First-principles data

With r2SCAN, we obtain for neutral palladium on the ytterbium site in CsCl-type YbPd (32-atom supercell) (remark: doubtful: the average over energy may be far from the value at the Fermi level itself, and can even change the other way) a density of electronic states g(E) within roughly 0.4 eV on either side of the Fermi level of 7.913 states/eV per atom.
Calculations on the Va_Al (q = 0) defect (site 1 of 2) in Mo-Ir-Ni-Al compound Mo12IrNiAl2 [Pmm2, #25] (32 atoms/cell) with BEEF-vdW (remark: doubtful: the average over energy may be far from the value at the Fermi level itself, and can even change the other way) yield a density of electronic states g(E) within roughly 0.4 eV on either side of the Fermi level of 0.896 states/eV per atom.
With PBEsol, we obtain for Pt$_{6}$Pd$_{2}$Cu [No. 187] a density of electronic states g(E) within roughly 0.4 eV on either side of the Fermi level of 1.306 states/eV per atom.
Calculations on boron-site bromine (next to 2 C) in boron carbide (B$_{13}$C$_{2}$) (site fraction 1/26) with PBEsol yield a density of electronic states g(E) within roughly 0.4 eV on either side of the Fermi level of 0.178 states/eV per atom.